{"formula": "cubic perovskite BaNbO3", "case": "Ta at the Nb position, 1 in 8", "xc": "DFT-PBEsol", "ΔE_sub [eV]": -0.25}
{"formula": "MnSe (manganese(II) selenide)", "sg": "I-4m2", "case": "Cu at the Mn position, 1 in 16", "xc": "AM05", "remark": "doubtful: it includes the strain energy of another functional's geometry", "ΔE_sub [eV]": 0.62}
{"formula": "BaGe7P12", "sg": "R-3", "case": "Sn at the Ge position (6-fold site), 1 in 14", "xc": "DFT (r2SCAN)", "ΔE_sub [eV]": -0.35}
{"formula": "CaAgRhH6", "sg": "F-43m", "case": "Ni at the Rh position, 1 in 4", "xc": "DFT-PBEsol", "ΔE_sub [eV]": 1.78}
{"formula": "InGaAl2P4", "sg": "Pmm2", "case": "Ru at the Ga position, 1 in 4", "xc": "DFT-PBEsol", "ΔE_sub [eV]": 2.08}
{"formula": "Tl2Pd3Se4", "sg": "Fmmm", "case": "In at the Tl position, 1 in 8", "xc": "hybrid DFT (HSE06)", "remark": "doubtful: it includes the strain energy of another functional's geometry", "ΔE_sub [eV]": 0.40}
{"formula": "SnGe4", "sg": "Cm", "case": "In at the Sn position (site 1 of 2), 1 in 6", "xc": "WC", "remark": "doubtful: it includes the strain energy of another functional's geometry", "ΔE_sub [eV]": 0.35}
{"formula": "ScRhGa5", "sg": "P4/mmm", "case": "Pd at the Rh position, 1 in 4", "xc": "hybrid DFT (HSE06)", "ΔE_sub [eV]": 0.63}
{"formula": "BaLa2ZnS5", "sg": "I4/mcm", "case": "Sr at the La position, 1 in 8", "xc": "hybrid DFT (HSE06)", "ΔE_sub [eV]": 2.71}
{"formula": "CaNi3Si2", "sg": "P6/mmm", "case": "Sr at the Ca position, 1 in 6", "xc": "DFT (LDA)", "remark": "doubtful: it includes the strain energy of another functional's geometry", "ΔE_sub [eV]": 0.68}
{"formula": "In2Si2O7", "sg": "C2/m", "case": "Ga substituting for Si, 1 in 8", "xc": "DFT (r2SCAN)", "ΔE_sub [eV]": 5.91}
{"formula": "Cs3MgH5", "sg": "I4/mcm", "case": "Bi at the Mg position, 1 in 4", "xc": "DFT (LDA)", "remark": "doubtful: it includes the strain energy of another functional's geometry", "ΔE_sub [eV]": 2.90}
{"formula": "double perovskite Ba2MgTeO6", "case": "Sc at the Ba position, 1 in 8", "xc": "hybrid DFT (HSE06)", "remark": "doubtful: it includes the strain energy of another functional's geometry", "ΔE_sub [eV]": 2.12}
{"formula": "Ag2BiO3", "sg": "Pnn2", "case": "Au substituting for Ag (3-fold site), 1 in 8", "xc": "SOGGA", "remark": "doubtful: it includes the strain energy of another functional's geometry", "ΔE_sub [eV]": 0.57}
{"formula": "L12 TiIr3", "sg": "Pm-3m", "case": "Mo substituting for Ti, 1 in 8", "xc": "PET-MAD-S 1.6 (machine-learned potential)", "ΔE_sub [eV]": 1.59}
{"formula": "TiRuAl5", "sg": "P4/mmm", "case": "Zr substituting for Ti, 1 in 4", "xc": "DFT-PBEsol", "ΔE_sub [eV]": -0.52}
{"formula": "CrVO4-type aluminum orthophosphate", "case": "As at the P position, 1 in 8", "xc": "PET-OMat-S (machine-learned potential)", "ΔE_sub [eV]": 4.11}
{"formula": "Cu9GaAl2", "sg": "P4/mmm", "case": "Cd at the Al position, 1 in 8", "xc": "r2SCAN+SOC", "remark": "doubtful: it includes the strain energy of another functional's geometry", "ΔE_sub [eV]": 1.07}
{"formula": "Mg2CdZn3Te6", "sg": "P1", "case": "Au at the Mg position (site 2 of 2), 1 in 4", "xc": "DFT (r2SCAN)", "ΔE_sub [eV]": 2.66}
{"formula": "Hf5Te4", "sg": "I4/m", "case": "Sc at the Hf position (13-fold site), 1 in 15", "xc": "optPBE-vdW", "remark": "doubtful: it includes the strain energy of another functional's geometry", "ΔE_sub [eV]": -0.68}
{"formula": "AlNbCN", "sg": "P3m1", "case": "Hf at the Nb position (next to 1 C and 4 N), 1 in 12", "xc": "rev-vdW-DF2", "remark": "doubtful: it includes the strain energy of another functional's geometry", "ΔE_sub [eV]": -0.93}
{"formula": "L21 NbRu2Al", "case": "Cd at the Al position, 1 in 8", "xc": "DFT (r2SCAN)", "ΔE_sub [eV]": 2.64}
{"formula": "L12 Pt3Ag", "case": "Ir at the Pt position, 1 in 24", "xc": "hybrid DFT (HSE06)", "ΔE_sub [eV]": 0.72}
{"formula": "La6Ir2CoAu", "sg": "R3", "case": "Li at the Au position, 1 in 4", "xc": "optB88-vdW", "remark": "doubtful: it includes the strain energy of another functional's geometry", "ΔE_sub [eV]": 1.79}
{"formula": "SrV4O10", "sg": "P-1", "case": "Na at the vanadium position (site 2 of 4), 1 in 8", "xc": "DFT-PBEsol", "ΔE_sub [eV]": 5.49}
{"formula": "ScSbSeTe2", "case": "Br substituting for Se in a sheet, 1 in 4", "xc": "hybrid DFT (HSE06)", "remark": "doubtful: it includes the strain energy of another functional's geometry", "ΔE_sub [eV]": 0.80}
{"formula": "Sr2Ir3AgGa4", "sg": "C222", "case": "Hg at the Ga position (site 3 of 3), 1 in 12", "xc": "SOGGA", "remark": "doubtful: it includes the strain energy of another functional's geometry", "ΔE_sub [eV]": 1.13}
{"formula": "Sn4S5SeTe2", "sg": "Pm", "case": "As substituting for S (site 5 of 5), 1 in 10", "xc": "r2SCAN+D3(BJ)", "ΔE_sub [eV]": 1.06}
{"formula": "chalcopyrite silver indium diselenide", "case": "Re at the Ag position, 1 in 10", "xc": "PET-OMat-S (machine-learned potential)", "ΔE_sub [eV]": 3.61}
{"formula": "MgHf2In3", "sg": "Cmmm", "case": "Al at the Mg position, 1 in 6", "xc": "r2SCAN+SOC", "remark": "doubtful: it includes the strain energy of another functional's geometry", "ΔE_sub [eV]": 0.16}
{"formula": "RbBrCl2", "sg": "R-3m", "case": "I substituting for Br, 1 in 12", "xc": "r2SCAN+rVV10", "ΔE_sub [eV]": -0.21}
{"formula": "delafossite AgInO2", "sg": "R-3m", "case": "Se substituting for Ag, 1 in 16", "xc": "OFR2", "remark": "doubtful: it includes the strain energy of another functional's geometry", "ΔE_sub [eV]": 0.72}